CoAuF6 (P-1), (111) surface, ending in F (out of CoAuF2) over half a plane of F, half a plane of F, CoAuF (out of CoAuF2) and 2 F by r2SCAN+U+rVV10 => filled surface-state level above Ev 0.20 eV, average surface stress (fxx + fyy)/2 (positive in tension) 0.1 N/m
hexagonal perovskite Cl3NiRb, (10-10) surface, Rb termination above Cl, from the bulk band edges by r2SCAN+U => ionisation energy 6.31 eV